{"compound": "HfWO5", "space_group": "C2", "system": "+3.6% (100) biaxial strain", "method": "r²SCAN", "average in-plane stress (tensile positive) [GPa]": 9.046}
{"compound": "Ru2PS2Br", "space_group": "P2_1", "system": "+2.25% (001) biaxial strain", "method": "LDA", "average in-plane stress (tensile positive) [GPa]": 7.946}
{"compound": "R-Nb2O5", "space_group": "C2/m", "system": "+1% biaxial strain in the (001) plane", "method": "GGA-PBE", "average in-plane stress (tensile positive) [GPa]": 3.703}
{"compound": "Ag3Zn3CdSn", "space_group": "Pmm2", "system": "+1.6% biaxial strain in the (100) plane, other dimensions held", "method": "GGA-PBEsol", "average in-plane stress (tensile positive) [GPa]": 2.880}
{"compound": "β-tridymite SiO2", "space_group": "P63/mmc", "system": "+1.6% biaxial strain in the (10-10) plane", "method": "r²SCAN", "average in-plane stress (tensile positive) [GPa]": 3.927}
{"compound": "MgZnSiGeO6", "space_group": "R3", "system": "+3% (0001) biaxial strain", "method": "GGA-PBE", "average in-plane stress (tensile positive) [GPa]": 12.79}
{"compound": "RuPt4", "space_group": "I4/mmm", "system": "-1.5% (001) biaxial strain", "method": "GGA-PBE", "average in-plane stress (tensile positive) [GPa]": -5.864}
{"compound": "L10 TiGa", "system": "-2.4% (001) biaxial strain", "method": "GGA-PBEsol", "remark": "doubtful", "average in-plane stress (tensile positive) [GPa]": -5.205}
{"compound": "ScInN2", "space_group": "R-3m", "system": "+2% biaxial strain in the (10-10) plane", "method": "GGA-PBEsol", "average in-plane stress (tensile positive) [GPa]": 7.242}
{"compound": "HfSSe", "space_group": "P2/m", "system": "+3% (100) biaxial strain", "method": "PBE+D3(BJ)", "average in-plane stress (tensile positive) [GPa]": 4.140}
{"compound": "SnGe2SeTe2", "space_group": "Imm2", "system": "+3.6% (001) biaxial strain", "method": "GGA-PBE", "average in-plane stress (tensile positive) [GPa]": 2.888}
{"compound": "NaPb3", "space_group": "P4/mmm", "system": "-2.25% biaxial strain in (110), no Poisson relaxation", "method": "GGA-PBEsol", "average in-plane stress (tensile positive) [GPa]": -2.131}
{"compound": "BaPbSn2O6", "space_group": "P4/mmm", "system": "+1.6% (001) biaxial strain", "method": "GGA-PBE", "average in-plane stress (tensile positive) [GPa]": 4.159}
{"compound": "GeSi3", "space_group": "R3m", "system": "+2% biaxial strain in (0001), no Poisson relaxation", "method": "GGA-PBEsol", "average in-plane stress (tensile positive) [GPa]": 4.074}
{"compound": "Sr2HfTiO6", "space_group": "Amm2", "system": "-2.4% biaxial strain in the (001) plane", "method": "GGA-PBEsol", "average in-plane stress (tensile positive) [GPa]": -8.430}
{"compound": "V2WMoTe8", "space_group": "Pmm2", "system": "+1.5% (010) biaxial strain", "method": "rev-vdW-DF2", "average in-plane stress (tensile positive) [GPa]": 1.998}
{"compound": "theta-alumina", "system": "+4.5% (001) biaxial strain", "method": "GGA-PBE", "average in-plane stress (tensile positive) [GPa]": 16.25}
{"compound": "TiCu", "space_group": "P-6m2", "system": "-0.8% (0001) biaxial strain", "method": "LDA", "remark": "doubtful", "average in-plane stress (tensile positive) [GPa]": -1.951}
{"compound": "W2MoO9", "space_group": "Cmmm", "system": "+3.6% (001) biaxial strain", "method": "GGA-PBE", "average in-plane stress (tensile positive) [GPa]": 13.54}
{"compound": "In3AlO6", "space_group": "R3", "system": "+2% (10-10) biaxial strain", "method": "LDA", "average in-plane stress (tensile positive) [GPa]": 5.655}
{"compound": "AgZn3", "space_group": "P-6m2", "system": "+3.6% biaxial strain in the (0001) plane, other dimensions held", "method": "r²SCAN", "average in-plane stress (tensile positive) [GPa]": 6.428}
{"compound": "PdAu2In3", "space_group": "Cmmm", "system": "-3% biaxial strain in (100), no Poisson relaxation", "method": "r²SCAN", "average in-plane stress (tensile positive) [GPa]": -6.257}
{"compound": "Ba2TiSnO6", "space_group": "P4/mmm", "system": "-2% (110) biaxial strain", "method": "GGA-PBE", "average in-plane stress (tensile positive) [GPa]": -6.891}
{"compound": "Hf3ZrO8", "space_group": "Pmm2", "system": "+3% biaxial strain in (010), no Poisson relaxation", "method": "GGA-PBEsol", "average in-plane stress (tensile positive) [GPa]": 10.12}
{"compound": "γ-Si3N4", "space_group": "Fd-3m", "system": "-1.6% biaxial strain in the (001) plane", "method": "GGA-PBEsol", "average in-plane stress (tensile positive) [GPa]": -10.17}
{"compound": "GeHf5N8", "space_group": "I-4", "system": "-2% (001) biaxial strain", "method": "GGA-PBE", "average in-plane stress (tensile positive) [GPa]": -2.040}
{"compound": "WMoO6", "space_group": "P2_1/m", "system": "+3% (001) biaxial strain", "method": "GGA-PBE", "average in-plane stress (tensile positive) [GPa]": 6.612}
{"compound": "Ge5SiN8", "space_group": "F-43m", "system": "-3% biaxial strain in (001), no Poisson relaxation", "method": "GGA-PBEsol", "average in-plane stress (tensile positive) [GPa]": -20.32}
{"compound": "ScGeSbTe4", "space_group": "I-4m2", "system": "+1.5% (001) biaxial strain", "method": "GGA-PBE", "average in-plane stress (tensile positive) [GPa]": 1.805}
{"compound": "Si5GeN8", "space_group": "Pm", "system": "-2.4% (100) biaxial strain", "method": "GGA-PBEsol", "average in-plane stress (tensile positive) [GPa]": -11.49}
{"compound": "Zn4WO7", "space_group": "F-43m", "system": "-1% (111) biaxial strain", "method": "LDA", "average in-plane stress (tensile positive) [GPa]": -2.404}
{"compound": "zuktamrurite (iron diphosphide)", "system": "+4.5% (001) biaxial strain", "method": "GGA-PBEsol", "average in-plane stress (tensile positive) [GPa]": 19.57}